Calculated properties

According to r2SCAN meta-GGA, polar orthorhombic (Pca21) Hf₀.₅Zr₀.₅O₂ with Ca on 6.25% of the cation sites and compensating vacancies on 3.12% of the O sites ((111) thin film, -2% epitaxial strain, one Hf₁₅Zr₁₅Ca₂O₆₂ SQS supercell, lowest unconstrained path found for ferroelectric switching of 32 f.u.) (remark: not checked against measurements) has a switching barrier of 21.5 meV per formula unit.